First-principles data

compound; symmetry; system; functional; total spin magnetic moment of the cell [μB]; maximum local spin moment [μB]
ordered Ge1.5Si1.5N4; #6; neutral Ge vacancy (V(Ge)) (site 3 of 3), 28-atom cell; DFT (PBEsol); 4; 0.639
Sc2GaAlO6; R3; neutral Sc vacancy (site 1 of 2), 40-atom cell; DFT (LDA); 2.999; 0.315